DFT results

At the r2SCAN+U level, tetragonal strontium magnesium tungstate shows a magnetic moment of 0.00 μB per atom.
At the r2SCAN's bands fitted to HSE06's (with spin-orbit coupling) level, thallium bismuth selenide (space group R$\bar{3}$m, no. 166) (temperature: 600, bands: hse06, carriers: electrons, doping: 19) shows an energy gap E$_{g}$ of the band structure used, at the HSE06+SOC level of 0.17 eV.